At the MS2 level, trigonal Pb2SrTe3 (P-3m1, trigonal) shows a hole mass (harmonic mean over directions) of 0.255 m_e. According to GGA-PBEsol, orthorhombic AlO (Imm2, orthorhombic) has a hole mass (harmonic mean over directions) of 1.387 m_e. At the r²SCAN level, monoclinic Hg2Zn2MgTe5 (Cm, monoclinic) shows a hole mass (harmonic mean over directions) of 0.198 m_e. According to AM05, monoclinic Al2Mg3P4 (C2/c, monoclinic) has a hole mass (harmonic mean over directions) of 0.424 m_e. At the r2SCAN+D3(BJ) level, orthorhombic SO2 (Aea2, orthorhombic) (uniaxial strain ε = +2% along [010]) shows a hole mass (harmonic mean over directions) of 1.894 m_e, an energy relative to the unstrained cell of 0.029 meV/atom and a uniaxial stress, positive in tension of 0.358 GPa. At the GLLB-SC level, cubic CSe2 (Pa-3, cubic) (1.5 GPa) shows a hole mass (harmonic mean over directions) of 0.961 m_e. At the r²SCAN level, orthorhombic Zn4SSe3 (Pmm2, orthorhombic) shows a hole mass (harmonic mean over directions) of 0.344 m_e. According to r2SCAN+D3(BJ), rhombohedral SiCl3 (R-3, rhombohedral) (remark: doubtful) has a hole mass (harmonic mean over directions) of 2.347 m_e.